GeSi5 in I-4m2, -2.4% uniaxial strain along [001], other dimensions held
functional: DFT (PBEsol)
energy relative to the unstrained cell: 5.584 meV/atom
uniaxial stress, positive in tension: -3.670 GPa